Computed values

r2SCAN run on Al5Ga3N8 [C222], -1.5% uniaxial strain along [100] (remark: doubtful) finished: hole effective mass (harmonic mean over directions) = 0.568 m_e